DFT results

* Li3TmBi2Se6 (space group #12): r²SCAN average Li Bader charge 0.91 e, average Tm Bader charge 1.91 e, average Bi Bader charge 1.19 e, average Se Bader charge -1.17 e
* Li2CeS3 (space group #15): r²SCAN B0 46 GPa
* Au2PtIn (space group #123): r²SCAN orbital-resolved DOS at EF for Au 5d (eV⁻¹ per Au atom) 0.17, orbital-resolved DOS at EF for Pt 5d (eV⁻¹ per Pt atom) 0.58, orbital-resolved DOS at EF for In 5s (eV⁻¹ per In atom) 0.075, orbital-resolved DOS at EF for In 5p (eV⁻¹ per In atom) 0.60
* Rb2MoBr6 (space group Fm-3m): r2SCAN+U+rVV10 atomic volume 31.8 Å³ per atom
* Ba4Ga5 (space group P63/mmc): r²SCAN plasma frequency 2.42 eV, rms Fermi velocity ⟨v_F²⟩^(1/2) 3.77 ×10⁵ m/s, ρλ 34.3 ×10⁻¹⁶ Ω m², minimum unscreened plasma frequency 2.41 eV, Drude plasma energy (maximum over directions) 2.42 eV, ρ × λ (best axis) 32.2 ×10⁻¹⁶ Ω m²
* Y4GaGeTe2 (space group #10): r2SCAN+rVV10 interband ε2 averaged over 800–2500 nm 18
* Ag2CuBr4 (space group #121): r2SCAN+rVV10 magnetization M 0.00 μB per atom
* GdCu4Au (space group F-43m): r²SCAN magnetic polarization J 0.95 T, spin polarization of the density of states at the Fermi level -29 %